## vitreous InGaZnO4, reaction In-O + H2O → In-OH + H-O of one molecule with one In-O bond, at one 2.19 Å bond picked as typical, with the attacked In bonded to 6 O, and the leaving O to 4 In at angles of 108°, 112° and 139° to the bond, in the product
r²SCAN+rVV10 results
remark: a learned potential made the glass; other bonds change too; the attacked bond doesn't fully break
Bader charge of the attacked In: 1.96 e
Bader charge of the leaving O: -1.30 e
Bader charge of the molecule's O: -1.25 e
Bader charge of the transferred H: 0.61 e

## α-cristobalite SiO2(101) at a coverage of 4.9 NH2 nm⁻², band of the Hf-N stretch of N bonded to two C and Hf (mixed with the rock of CH3 bonded to C; rock of CH3 bonded to N; 2 modes per cell) at the reacting site after the step N-H* + Hf(NEtMe)4 → N-Hf(NEtMe)3* + HNEtMe, in-plane cell area of 1.6 nm²
r²SCAN+rVV10 results
remark: not checked against measurements; one of several forms of this termination; the product may have lower forms
infrared intensity (per cell, field normal to the surface): 6.6 km/mol